{"formula": "CsPdPSe4", "sg": "I4/mcm", "xc": "r2SCAN+rVV10", "calculated band gap [eV]": 1.45}
{"formula": "Sb2O3", "sg": "Pnma", "xc": "HSE06", "calculated band gap [eV]": 3.94, "measured": "Sb2O3 (phase not stated): band gap = 4.2 eV"}
{"formula": "Na2ZnTiSe4", "sg": "I-42m", "case": "no spin", "xc": "r2SCAN+rVV10", "calculated band gap [eV]": 1.77}
{"formula": "Lu(NO2)Cl2", "sg": "Amm2", "xc": "HSE06", "calculated band gap [eV]": 4.20}